First-principles data

reidite (zirconium silicate) (space group I4₁/a), In_{Si} center, 1 of 10 replaced
functional: r2SCAN+D3(BJ)
remark: doubtful: it includes the strain energy of another functional's geometry
energy of substitution: 6.65 eV

ordered Ba₀.₅Sr₀.₅PbO₂ (space group Cmmm)
functional: MACE-MPA-0 (machine-learned potential)
Hill shear modulus: 37.24 GPa
modulus of elasticity (Hill average): 96.78 GPa
highest Γ-point phonon frequency of the simulation cell: 374.7 cm^-1
Poisson's ratio (Hill): 0.299
longitudinal sound velocity v_l (polycrystalline): 4.110 km s⁻¹
isotropic aggregate V_S: 2.199 km s⁻¹

Al2B4As3PSb2 (space group Cm)
functional: r²SCAN
ΔH_f: -0.01 eV/atom

ordered Mo₀.₅W₀.₅O₃ (space group P-1)
functional: r2SCAN+rVV10
energy of mixing ΔE_mix (reference states: MoO₃ and WO₃, both in space group P21/m): 4.002 meV atom⁻¹

ZrCoGe (space group P4/nmm)
functional: vdW-DF2
min. optical phonon freq. at Γ (imag. as negative): 99.44 cm^-1

La₃Ru (space group Pnma)
functional: r²SCAN
cell parameter a: 7.259 Å
b lattice parameter: 10.05 Å
cell parameter along the c axis: 6.836 Å

ordered TaVGe₀.₅Si₀.₅ (space group P4mm), In_{Ge} center, 1 of 4 replaced
functional: HISS
density of states within about 0.4 eV of the Fermi energy: 0.310 states/eV per atom

MnNi₂Cu (space group I4/mmm), (100)-oriented surface, 3.6 Å thick film
functional: GGA-PBEsol
total magnetic moment per atom: 1.21 μB per atom

Cs2SnBr4I2 (space group I4/mmm)
functional: r²SCAN
electron effective mass: 0.36 mₑ

BaGa (space group P6₃/mmc)
functional: HSEsol
remark: doubtful
mean carrier speed at the Fermi energy: 3.834 10⁵ m/s

MnPd2O6 (space group P-31m)
functional: r2SCAN+rVV10
ΔH_f: -1.00 eV/atom

LaScCu4 (space group P6/mmm), (10-10) surface, 11.0 Å film
functional: rev-vdW-DF2
remark: doubtful: it includes the strain energy of another functional's geometry
surface formation energy: 1.45 J/m²

BaAu₂Sn (space group R-3m)
functional: r²SCAN
V/N: 27.9 A^3/atom

Pt₃GaO₈ (space group R-3m)
functional: r2SCAN+rVV10+SOC
density of states within about 0.4 eV of the Fermi energy: 0.553 states/eV per atom

ZnSnSb2 (space group I-42d), V substituting for Sn, 10% V
functional: GGA-PBEsol
remark: doubtful: the moment doesn't fit the electron count, so bands are partly filled on this k-mesh
net magnetic moment of the simulation cell (spin only): 1.75 μB
max. atomic spin moment m_s: 1.830 μB

ordered Hf₀.₇₅Zr₀.₂₅S₂ (space group R-3m), nanosheet, layer count 2
functional: LDA
cleaving energy: 0.19 J/m²

SnGeTe₃ (space group P-31m), nanosheet, layer count 3
functional: HISS
WF: 5.15 eV

Y₃GeTe₂ (space group C2/m), Lu_{Y} center (site 2 of 2), 1 of 18 replaced
functional: r²SCAN
density of states within about 0.4 eV of the Fermi energy: 0.321 states/eV per atom

orthorhombic copper zinc silicon sulfide, Sn_{Cu} center, 1 of 8 replaced
functional: LDA
remark: doubtful: it includes the strain energy of another functional's geometry
energy of substitution: 2.98 eV

SrAu₃ (space group R-3m), (11-20)-oriented surface, 9.3 Å thick film
functional: HSE06
remark: doubtful
WF: 4.11 eV

MnPdCu4 (space group F-43m)
functional: r²SCAN
density of states within about 0.4 eV of the Fermi energy: 0.406 states/eV per atom
near-E_F spin polarization: -14.29 %
max. atomic spin moment m_s: 4.342 μB

ScZnRhO4 (space group Imma), Pb substituting for Rh, 1 in 4
functional: LDA
remark: doubtful: it includes the strain energy of another functional's geometry
energy of substitution: 0.82 eV

Ba3Ag2Sn2 (space group C2/m)
functional: HSE06
remark: doubtful: it includes the strain energy of another functional's geometry
ΔH_f: -0.52 eV/atom

ZrCoC (space group P-62m), (10-10)-oriented surface, 15.4 Å thick film
functional: r2SCAN+rVV10
surface formation energy: 2.62 J/m²

Pb₄SnSe₅ (space group C2/m)
functional: N12
calculated energy gap: 0.22 eV

lonsdaleite silicon, Ag_{Si} center, 1 of 48 replaced
functional: HSEsol
max. atomic spin moment m_s: 0.072 μB

vanadium(III) chloride (space group C2/m), nanosheet, layer count 2
functional: HSE06+D3(BJ)
remark: doubtful
electron affinity χ: 5.23 eV

Pb2SSe (space group P4/nmm), (101) surface, 12.3 Å film
functional: HSE06
surface formation energy: 0.30 J/m²

Co₃CuAl₄ (space group P4/mmm), (110)-oriented surface, 8.0 Å thick film
functional: HSE06
calculated energy gap: 0.00 eV

FeCo3Ni3 (space group P63/m)
functional: GGA-PBEsol
ΔH_f: -0.05 eV/atom

SrMgH4 (space group Cmc21), (010) surface, 6.6 Å film
functional: r²SCAN
electron affinity χ: 2.00 eV

IrAsTe (space group Pmn21)
functional: GGA-PBEsol
min. optical phonon freq. at Γ (imag. as negative): 95.37 cm^-1